crystal	system	method	remark	interaction energy (0.3 Å apart) [eV]	interaction energy (0.35 Å apart) [eV]	interaction energy (0.4 Å apart) [eV]	interaction energy (0.45 Å apart) [eV]	interaction energy (0.5 Å apart) [eV]	interaction energy (0.6 Å apart) [eV]
isolated Ti⁰–Os⁰ atom pair	lowest electronic state found, relative to the separate atoms	scalar-relativistic LDA	not checked against measurements	9349.0	6243.6	4264.8	2981.5	2139.6	1169.5